Computed values

## α-cristobalite SiO2(101) with 4.9 single silanols per nm², band of the O-H stretch of hydrogen-bonded OH bonded to Hf and Si (one mode per cell) at the reacting site before the step O-HfCl3* + Me2NNH2 → O-HfCl2(NHNMe2)* + HCl (earlier: HfCl4 binds at O-H and loses Cl as HCl), 1.6 nm² cell
r2SCAN+rVV10 results
remark: not checked against measurements
integrated IR absorption intensity per cell, polarised along the surface normal: 0.2 km/mol

## amorphous In2O3 (a-In2O3), In atom (bonded to 6 O; 2.78 Å from the defect) at interstitial H (charge +1; as a hydroxyl; nearest metals In at 2.6 Å, In at 2.6 Å, In at 2.6 Å, In at 2.7 Å and In at 2.8 Å)
r2SCAN results
remark: not checked against measurements; a learned potential made the glass; without the cell's charged background, about 0.2 eV higher per unit of positive charge; with the core hole its sign may differ
initial-state In 1s core-level shift (CLS) from the mean In binding energy in the defect-free film: -0.04 eV
change in the atom's initial-state In 1s binding energy on introducing the defect: 0.28 eV

## cluster of 3 Au atoms on a single layer of 1T-PtSe2, lowest-energy structure found, unreacted with the surface
PBEsol results
remark: the same calculation in r2SCAN+rVV10 missed its lab check
Eb/n relative to isolated adatoms (positive = attractive): 0.64 eV
detachment energy of one atom to an isolated adatom: 1.13 eV
energy per atom relative to the bulk metal: 1.39 eV
Eb/n relative to isolated gas-phase atoms (positive = bound): 2.34 eV

## amorphous GaZnO_x (Ga/Zn = 1/1), Ga atom (bonded to 4 O at 1.80 to 1.87 Å) (the lower in coupling of 2 such), sample 7, generated by quenching, no defect introduced
LAK on r2SCAN geometries results
remark: such values missed their lab check; a learned potential made the glass
⁷¹Ga QCC (C_Q): -23.6 MHz

## a-InGaZnO4 at a low density of 4.75 g/cm³, O atom (neighbours Ga at 1.83 Å (which has 4 O), Ga at 1.93 Å (5 O), Ga at 1.99 Å (5 O); 2.71 Å from the defect) at an O vacancy (charge +2; the missing O was bonded to 1 In and 2 Ga; nearest metals In at 2.0 Å, Ga at 2.7 Å, Ga at 3.0 Å, Ga at 3.2 Å and Ga at 3.7 Å)
r2SCAN with half a core hole results
remark: such values missed their lab check; a learned potential made the glass; includes a lasting rearrangement of the glass
defect-induced shift of the same atom's O K-edge onset: -0.67 eV
O K-edge XAS centroid shift vs. the same atom in the defect-free structure: 0.09 eV

## aqueous oxidation of the Si-H bond of SiH(GeH3)2-H (a SiGe cluster model) by H2O2 with HCl, one-step oxidation mechanism, with 3 additional explicit waters, etchant as a preformed complex at 1 M
ωB97M-V/C-PCM//B3LYP-D4 results
remark: this method missed its lab check; probably too high, as this functional overestimates saddles with a long O-O bond
activation free energy at 25 °C (largest rise from the reactants or any earlier minimum): 143.1 kJ/mol
base-10 logarithm of the per-bond Eyring rate in s⁻¹ at 25 °C and a pre-associated etchant concentration of 1 mol L⁻¹: -12.3

## regular N atom (as a self-trapping site) near the interface of SiO2 on Si3N4, z = 3.1 Å into a-Si3N4 (z = 0 at interface 1), bonding neighbors: 3 Si
TASK results
remark: one site in one model; the glass itself may hold the carrier; the same calculation in HSE06 missed its lab check
-1/-2 CTL referenced to the VBM of amorphous Si3N4: 3.78 eV

## (001)-oriented polar orthorhombic ZrO2 (space group Pca2_1) between short-circuited (110)-oriented tungsten electrodes, 8 cation planes thick, bcc W strained to fit the film, abrupt single-domain model, polarization counted from cubic fluorite, with 1 O added for each outermost cation at its top interface, polarized away from the top interface
RPBE on r2SCAN+rVV10 geometries results
remark: not checked against measurements
internal electric field along the film normal (positive along the polarization): 0.4 MV/cm